At the PBEsol level, ferroelectric LiNbO₃ (R3c, no. 161) shows an a-axis lattice constant of 5.133 Å, a c-axis lattice parameter of 13.81 Å, a D_calc of 4.674 g/cm^3, a ⟨dNN⟩ of 1.917 Å and a mean Li–neighbor distance (6 nearest neighbors) of 2.144 Å. Experiment gives it a = 5.15, c = 13.867 Å (298 K) and a density of 4.63 g/cm³ (single crystal). According to PBEsol+U, Cl substituting for F in LaCrF6 (Fm-3m) (1 in 24) has a net magnetic moment of the simulation cell (spin only) of 12 μ_B and a largest atomic spin magnetic moment of 2.878 μ_B. According to r2SCAN, tungsten-site molybdenum in trigonal HfO₈W₂ (P-3m1, no. 164) (1 in 6) (remark: doubtful) has a substitution energy of 0.7 eV. According to HSE06, a (110)-oriented surface of orthorhombic CdTe (Pbca, no. 61) (9.0 Å film) has a γ_surf of 0.3 J m⁻². At the AM05 level, a (110) film of Ti3Fe2Pd (about 8 Å thick (on the ordered crystal's own axes), with Ru for the outermost Fe) shows an electron work function of 4.1 eV. According to optB88-vdW, orthorhombic P₂Sb₂Ti (Amm2, no. 38) has a calculated band gap Eg of 0.0 eV. According to r2SCAN, a (110)-oriented surface of cubic FeHfIrTi (F-43m, no. 216) (4.4 Å film) (remark: doubtful) has an electron work function of 4.1 eV. At the HISS level, a (010)-oriented surface of monoclinic ordered In₀.₆Ga₀.₄As₀.₈Sb₀.₂ (Cm, no. 8) (6.4 Å film) shows an ionization potential (IP) of 5.5 eV. According to HSE12s, tetragonal Au₂MoNi (P4mm, no. 99) (remark: doubtful: the cell's symmetry or starting geometry may have kept it from a lower structure) has a mean density of states in a window of roughly ±0.4 eV centred on EF of 0.522 states/eV per atom. According to HSEsol, a (10-10)-oriented surface of rhombohedral Au₂Mg₄Ni (R-3m, no. 166) (3.9 Å film) has an electron work function of 3.6 eV. At the r2SCAN level, orthorhombic Mo₂Si₆Ti (C222, no. 21) shows a D_calc of 5.578 g/cm^3, a ⟨dNN⟩ of 2.515 Å, an a-axis lattice constant of 4.676 Å, a unit-cell edge length b of 8.048 Å, a c-axis lattice parameter of 6.459 Å and a mean Si–neighbor distance (10 nearest neighbors) of 2.629 Å. At the PET-OMat-S (machine-learned potential) level, tetragonal BPSe₄ (I-4, no. 82) shows a volume per atom of 24 Å^3/atom. At the PBEsol level, ZnWN2 (P63/mmc) (remark: doubtful: the gap is so narrow that the bands may be inverted) shows an effective mass of electrons of 0.44 m_e. According to PET-MAD-S 1.6 (machine-learned potential), a two-dimensional crystal of monoclinic BiS₃Sb₃Te₃ (Pm, no. 6) (1 layer) (remark: doubtful: it includes the strain energy of another functional's geometry) has a formation energy per atom of -0.2 eV/atom. At the r²SCAN+D3(BJ)-ATM level, monoclinic AgBaBiS₃ (P2₁/m, no. 11) shows a calculated band gap Eg of 1.4 eV. According to r2SCAN, orthorhombic ordered FrLiZn₀.₅Hg₀.₅Se₂ (C222, no. 21) has a volume per atom of 28 Å^3/atom. At the PBEsol level, titanium-site tantalum in cubic BRh₆Ti₂ (Fm-3m, no. 225) (1 in 8) shows a mean density of states in a window of roughly ±0.4 eV centred on EF of 0.522 states/eV per atom. According to HSE06, the (10-10) surface of NiIn6Bi2 (P-62m) (13.8 Å film) has an electron work function of 4.2 eV. According to optB88-vdW, a neutral antimony vacancy defect in orthorhombic NbSbZr (Pnma, no. 62) (24-atom cell) has a mean density of states in a window of roughly ±0.4 eV centred on EF of 0.639 states/eV per atom. At the HSE06+D3(BJ) level, Al substituting for Cd in Cd2SnBr6 (C2/m) (1 in 8) (remark: doubtful: a missing or small moment may come from starting with too little spin, or none) shows a calculated largest energy gap near the Fermi level of 1.787 eV and a calculated ε(lowest unoccupied) − ε(highest occupied) of 0.000 eV. At the r2SCAN level, orthorhombic O₂PdRa (Cmcm, no. 63) shows a formation energy per atom of -1.7 eV/atom. At the r2SCAN level, a (110) surface slab of Ag₅Zr₃ (about 7 Å thick, with Mg for the outermost Ag) shows an electron work function of 4.1 eV. At the LDA level, trigonal Ni₃Si₄Ti₂ (P-3m1, no. 164) shows a mean density of states in a window of roughly ±0.4 eV centred on EF of 0.427 states/eV per atom. At the PBEsol level, the (100) surface of La5P4Sb (C2/m) (18.6 Å film) shows an electron work function of 2.8 eV. At the PBEsol level, tetragonal ClCsF (I4/mmm, no. 139) shows an effective mass of electrons of 2.07 m_e. According to r2SCAN, tetragonal MnOsV₂ (P4/mmm, no. 123) has a calculated band gap Eg of 0.0 eV. According to GAM, a (0001)-oriented surface of hexagonal Bi₃OSe₃ (P6₃/m, no. 176) (9.0 Å film) has a calculated band gap Eg of 0.0 eV. According to r2SCAN, a (100) surface slab of AuCaGa (about 8 Å thick (on the ordered crystal's own axes)) has an electron work function of 2.9 eV. According to HSE06, a (100)-oriented surface of orthorhombic ordered Si₀.₅Ge₀.₅ (Fmmm, no. 69) (13.7 Å film, hydrogen-capped) has an ionization potential (IP) of 4.7 eV. According to HSE06, Hf substituting for Ba (4-fold site) in palmierite-type Ba3Nb2O8 (R-3m) (1 in 6) has a calculated largest energy gap near the Fermi level of 3.395 eV, a calculated ε(lowest unoccupied) − ε(highest occupied) of 0.647 eV, a net magnetic moment of the simulation cell (spin only) of 1.998 μ_B and a largest atomic spin magnetic moment of 1.315 μ_B. According to PET-MAD-S 1.6 (machine-learned potential), sodium-site magnesium in rhombohedral Cu₃KNa₂P₂ (R-3m, no. 166) (1 in 8) has a substitution energy of 0.4 eV. At the SCAN+rVV10 level, tetragonal MgPdSi₂Sr (I-4m2, no. 119) shows a mean density of states in a window of roughly ±0.4 eV centred on EF of 0.327 states/eV per atom.